Simulation summary

zinc-blende InSb (space group F-43m) was studied in r²SCAN+rVV10, where its root-mean-square displacement of In along one axis at 298 K equals 0.126 Å and its root-mean-square displacement of Sb along one axis at 298 K equals 0.116 Å.